aminated monoclinic HfO2(001), with 3.8 bridging NH2 and 3.8 bridging OH per nm², surface Hf atom (bonded to 5 O and N, and to F of the adsorbate; 1.3 Å below the adsorbate-free surface's top heavy atom) beside reacted F2 (split into F (on N) and F (on Hf)), coverage 0.95 per nm² by HSE06 ΔSCF on r²SCAN+rVV10 geometries (remark: its lab check passed, but had no case like this; the surface is metastable, as it has a lower form; its calibration, in a metal, may not carry over; other products may be lower; less sure for a transition metal in a compound) -> BE(Hf 4f7/2) relative to E_vac of the surface prior to adsorption (single-line experimental calibration) 20.87 eV